Calculated properties

At the r²SCAN level, Pd₇Cu₄Ag (#12) shows a DOS(EF) of 0.71 per eV per atom.
At the r²SCAN level, Pd₄Bi (#74) shows a density of states at the Fermi level with spin-orbit coupling of 0.80 per eV per atom.
At the r²SCAN level, Ti₂WSn (#123) shows a Sn 5p orbital occupancy per atom of 3.1 and an occupied Sn 5p band center relative to the Fermi level of -3.61 eV.
According to r2SCAN+rVV10, C₁₃H₁₉NO₄S (#4) has an average electron effective mass of 24.00 m0.
At the r2SCAN+U shifted to the HSE06 gap level, PbMnCr₂O₈ (#12) shows a n at 589 nm along the indicatrix axis 27° from the crystallographic c axis of 2.46, a refractive index n at 29° from [100] (λ = 589 nm) of 2.65 and an index of refraction along b at a wavelength of 589 nm of 2.67.
According to r²SCAN, AgCuIn₂S₄ (#82) has a ΔE(VB1–VB2) of 0.00 eV.
According to r²SCAN, Fe3Co2Ir4 (C2/m) has a volume per atom of 12.9 A^3/atom.
According to r²SCAN, Y₄RuAl (#15) has a (ρλ)_max (worst transport axis) of 43.2 ×10⁻¹⁶ Ω m² and a spin polarisation of the current of 3 %.
According to r2SCAN + spin-orbit coupling, Sr₂PaP₃ (#12) has a r²SCAN energy gap with spin-orbit interaction of 1.22 eV.
According to HSE06, CsRb₂UF₈ (#119) has a theoretical direct band gap of 3.40 eV.
According to r2SCAN+rVV10, Y₆BiAs₅ (#12) (remark: metallic, and in good metals electrons carry most of the heat) has a Pugh ratio (K/G) of 1.48, a P-wave velocity VP of 4.96 km s⁻¹, a transverse speed of sound of 2.96 km s⁻¹, a mean acoustic wave velocity of 3.27 km s⁻¹, a Debye characteristic temperature of 331 K and a minimum lattice contribution to the thermal conductivity of 0.70 W/mK.
According to r²SCAN, anti-CdI2-type ditantalum carbide has an interband imaginary permittivity ε″ at 3 eV of 16 and an interband imaginary permittivity ε″ at 5 eV of 12.
At the r2SCAN+rVV10 level, NaAg₃Cl₆ (#65) shows a theoretical energy band gap of 0.00 eV.
At the r2SCAN+rVV10 level, CsK2Au3As2 (R-3m) shows an average Bader volume of Cs of 36.9 Å3, an average Bader volume of K of 20.9 Å3, an average Bader volume of Au of 27.1 Å3 and an average Bader volume of As of 32.2 Å3.
According to r²SCAN, Rb3In(IO3)6 (P-1) has an average QTAIM charge of Rb of 0.89 e, an average QTAIM charge of In of 2.09 e, an average QTAIM charge of I of 2.70 e and an average QTAIM charge of O of -1.16 e.
At the r2SCAN+rVV10 level, Ba₂LuS₃Br (#129) shows a formation energy from the elements of -2.44 eV per atom.
At the r²SCAN level, Y3RuAl3 (C2/m) shows a real part ε1 of the complex permittivity for 633 nm light of -1.5 and a dielectric loss factor ε″ at 633 nm wavelength of 15.
According to r2SCAN+rVV10, AsN₂H₆ (#2) has an energy above the hull (EAH) of 63 meV atom⁻¹, a cohesion energy of 3.22 eV per atom and a ρ of 1.93 g/cm3.
At the r²SCAN level, TaNiB₃ (#63) shows a NN B–B separation of 1.77 Å, a Ni–B nearest-neighbor distance of 2.06 Å and a Ta–B nearest-neighbor distance of 2.39 Å.
At the r2SCAN+rVV10 level, RbLi₂VS₄ (#40) shows an electric field gradient Vzz at Rb of -2.49 ×10²¹ V/m², an EFG asymmetry parameter η at the Rb site of 0.89, an unsigned quadrupole coupling constant (QCC) of Rb of 8.05 MHz, a max. NQR freq. (Rb) of 4.53 MHz, an electric field gradient Vzz at V of -1.43 ×10²¹ V/m² and an EFG asymmetry parameter η at the V site of 0.83.
At the r²SCAN level, LaY₇O₁₂ (#15) shows an average electron effective mass of 0.66 m0.
At the r²SCAN level, NbON (niobium(V) oxynitride) (#11) shows an electron density-of-states effective mass of 0.67 m0, a NC (300 K) of 1.4e+19 per cm³, an energy difference between the first and second conduction bands of 1.38 eV, a mh of 1.3 m0, a hole DOS mass mdh of 2.0 m0 and a 300 K effective density of valence-band states NV of 7.1e+19 per cm³.
At the r2SCAN+rVV10 level, CsUTaS6 (P312) shows an unsigned quadrupole coupling constant (QCC) of S of 4.37 MHz and a max. NQR freq. (S) of 2.28 MHz.
At the HSE06 level, Tl5Pu3O12 (P-62m) shows a theoretical energy band gap of 0.00 eV.
According to r²SCAN, Fe₄Co₈AlSi₃ (#166) has a theoretical energy band gap of 0.00 eV.
According to r2SCAN+rVV10, Tl₃La₃HfS₈ (#166) has an average electron effective mass of 0.72 m0.
At the HSE06 level, CrHP2O7·7H2O (P-1) shows a theoretical energy band gap of 5.70 eV.
According to HSE06, Na₂ScPuSe₄ (#10) has a theoretical direct band gap of 1.57 eV.
At the r²SCAN level, the 193Ir Mössbauer spectrum of Ta4Ir5 (I4/mmm) shows a site-averaged isomer shift δIS (rel. to Ir metal) of 0.68 mm/s.
At the r²SCAN level, Ni5Pt4 (I4/mmm) (remark: metallic, and in good metals electrons carry most of the heat) shows a Pugh ratio (K/G) of 2.76, a P-wave velocity VP of 4.62 km s⁻¹, a transverse speed of sound of 2.28 km s⁻¹, a mean acoustic wave velocity of 2.56 km s⁻¹, a Debye characteristic temperature of 325 K and a minimum lattice contribution to the thermal conductivity of 0.93 W/mK.
At the r2SCAN+rVV10 level, RbScGeSe₃ (#11) shows a dE_g/dP of 11.3 meV/GPa, a theoretical slope of Eg versus the natural logarithm of volume of -0.33 eV, a theoretical derivative of the smallest direct gap with respect to ln V of -0.59 eV and a bulk modulus B of 29.2 GPa.
At the r²SCAN level, AuAl (#11) (remark: metallic, and in good metals electrons carry most of the heat) shows an electronic thermal conductivity at room temperature from the Wiedemann–Franz law (PBEsol) of 69 W/mK, a Pugh ratio (K/G) of 2.93, a P-wave velocity VP of 3.96 km s⁻¹, a transverse speed of sound of 1.92 km s⁻¹, a mean acoustic wave velocity of 2.16 km s⁻¹, a Debye characteristic temperature of 249 K and a minimum lattice contribution to the thermal conductivity of 0.65 W/mK.